First-principles data

Crystal	Case	Theory	Remark	Result
β-phase Si3N4 (0001) facet with areal densities [Si-H] = 6.0 nm⁻² and [NH] = 6.0 nm⁻²	reaction BuSH → SBu* + H* (by S-H scission, opening one of the surface's Si-N bonds; BuSH = butanethiol), 1.50 nm² cell, gas at 10 Pa	transition-state theory on r²SCAN+rVV10	this method missed its lab check on sticking probabilities; a lower path may exist; with estimated vibrations	log10 of the first-order pre-exponential factor for reaction of the adsorbed species in s⁻¹ at 250 °C 11.6; common logarithm of the forward reaction rate coefficient (per second, from the adsorbed state) at 250 °C -7.2
amorphous SiO2 with 4.1 OH per nm²	reaction O-H* + Hf(MeCp)2Me(OMe) → O-Hf(MeCp)2(OMe)* + CH4 (Hf(MeCp)2Me(OMe) = methoxo(methyl)bis(methylcyclopentadienyl)hafnium) at a full inhibitor layer of (dimethylamino)trimethylsilane (bound by SiMe3(NMe2) + H* → SiC3H9* + C2H7N; 2.8 per nm²), 1.45 nm² cell, gas at 10 Pa	transition-state theory on r²SCAN+rVV10	not checked against measurements; a structure isn't fully relaxed; from a constrained structure, not a true saddle; one patch of a glass that a learned potential made; the slab has a lower form; with estimated vibrations	log10 of the first-order pre-exponential factor for reaction of the adsorbed species in s⁻¹ at 250 °C 11.2; common logarithm of the forward reaction rate coefficient (per second, from the adsorbed state) at 250 °C -21.6
bare Ru(0001) surface	reaction Hf(NEtMe)4 → Hf(NEtMe)3* + NEtMe* (Hf(NEtMe)4 = tetrakis(ethylmethylamido)hafnium) at a full inhibitor layer of bis(dimethylamino)dimethylsilane (bound by SiMe2(NMe2)2 → SiC6H17N2* + ½ H2; 1.9 per nm²), less one molecule per cell,, 1.57 nm² cell, gas at 10 Pa	transition-state theory on r²SCAN+rVV10	not checked against measurements; an unconfirmed saddle; with estimated vibrations	log10 of the first-order pre-exponential factor for reaction of the adsorbed species in s⁻¹ at 250 °C 9.7; common logarithm of the forward reaction rate coefficient (per second, from the adsorbed state) at 250 °C -0.5
bare W(110) surface	reaction [C5H14NSi]* + HfI4 → I* + [C5H14NSi]HfI3* at a full inhibitor layer of (dimethylamino)trimethylsilane (bound by SiMe3(NMe2) → SiC5H14N* + ½ H2; 2.0 per nm²), 1.48 nm² cell, gas at 10 Pa	transition-state theory on r²SCAN+rVV10	not checked against measurements; the top may be a constrained point on the way into the layer; with estimated vibrations	log10 of the first-order pre-exponential factor for reaction of the adsorbed species in s⁻¹ at 250 °C 12.9; common logarithm of the forward reaction rate coefficient (per second, from the adsorbed state) at 250 °C 2.6
bare Cu(111) surface	reaction Hf(NMe2)4 → C8H23HfN4* + H* (by C-H scission; Hf(NMe2)4 = tetrakis(dimethylamido)hafnium) at a full inhibitor layer of ethanol (bound by EtOH → C2H5O* + ½ H2; 4.7 per nm²), less one molecule per cell,, 1.48 nm² cell, gas at 10 Pa	transition-state theory on r²SCAN+rVV10	not checked against measurements; from a constrained structure, not a true saddle; the inhibitors move aside, over an unknown barrier; with estimated vibrations	log10 of the first-order pre-exponential factor for reaction of the adsorbed species in s⁻¹ at 250 °C 13.1; common logarithm of the forward reaction rate coefficient (per second, from the adsorbed state) at 250 °C 0.2
TiN(111), with a full layer of O in the places of the next N, and H on one O in three	reaction O-H* + MoOF4 → O-MoF4(OH)*, 0.93 nm² cell, gas at 10 Pa	transition-state theory on r²SCAN+rVV10	this method missed its lab check on sticking probabilities; crowded by its periodic images; the adsorbed molecule is an ion	log10 of the first-order pre-exponential factor for reaction of the adsorbed species in s⁻¹ at 250 °C 12.5; common logarithm of the forward reaction rate coefficient (per second, from the adsorbed state) at 250 °C 9.6
amorphous HfO2 with 6.7 OH per nm²	reaction O-H* + HfCp2Cl2 → O-Hf(C5H5)Cl2* + CpH (HfCp2Cl2 = dichlorobis(cyclopentadienyl)hafnium) at a full inhibitor layer of (dimethylamino)trimethylsilane (bound by SiMe3(NMe2) + H* → SiC3H9* + C2H7N; 2.5 per nm²), 1.19 nm² cell, gas at 10 Pa	transition-state theory on r²SCAN+rVV10	not checked against measurements; from a constrained structure, not a true saddle; one patch of a glass that a learned potential made; with estimated vibrations	log10 of the first-order pre-exponential factor for reaction of the adsorbed species in s⁻¹ at 250 °C 11.6; common logarithm of the forward reaction rate coefficient (per second, from the adsorbed state) at 250 °C -15.5
bare Mo(110) surface	reaction [C5H7O2]* + MoOF4 → F* + [C5H7O2]MoOF3* at a full inhibitor layer of acetylacetone (enol) (bound by Hacac → C5H7O2* + ½ H2; 3.3 per nm²), 1.54 nm² cell, gas at 10 Pa	transition-state theory on r²SCAN+rVV10	not checked against measurements; each molecule is taken to wait as the bound ion; from a constrained structure, not a true saddle; the adsorbed precursor is ionized, so this holds only at about one per cell; with estimated vibrations	log10 of the first-order pre-exponential factor for reaction of the adsorbed species in s⁻¹ at 400 °C 12.0; common logarithm of the forward reaction rate coefficient (per second, from the adsorbed state) at 400 °C 6.0
amorphous Al2O3 with 7.2 OH per nm²	reaction Hf(MeCp)2Me(OMe) → Hf(MeCp)2(OMe)* + Me* (Hf(MeCp)2Me(OMe) = methoxo(methyl)bis(methylcyclopentadienyl)hafnium), 2.22 nm² cell, gas at 10 Pa	transition-state theory on r²SCAN+rVV10	this method missed its lab check on sticking probabilities; includes a rearrangement of the surface; one patch of a glass that a learned potential made; the slab has a lower form; with estimated vibrations	log10 of the first-order pre-exponential factor for reaction of the adsorbed species in s⁻¹ at 250 °C 13.2; common logarithm of the forward reaction rate coefficient (per second, from the adsorbed state) at 250 °C 3.2